Formula	System	Theory	Remark	Energetically favored charge state with the Fermi level at the top of the valence band of amorphous La2O3 [e]	Defect charge state with the Fermi level at the conduction band edge of amorphous La2O3 [e]
O vacancy with added NH near the interface of amorphous La2O3 on amorphous SiO2	0.5 Å from interface 1 on the amorphous La2O3 side	HSE	one site in one model; shallow levels aren't counted; the passivant doesn't stay bonded at the defect; includes a wider rearrangement of the stack; a more oxidized form may be more stable; its depth differs with its charge	6	-2